Ru6PtNi2 in P-3m1, at 6 GPa | HISS | volume: 12.6 Å³ per atom
Ti2CoSi2 in P4/mbm | DFT (LDA) | volume: 13.1 Å³ per atom